At the r2SCAN meta-GGA level, CaPdVO5 (space group P-1) (at 600 K) shows a frequency below which phonons contribute 50% of κL of 68 1/cm and a frequency below which phonons contribute 90% of κL of 539 1/cm.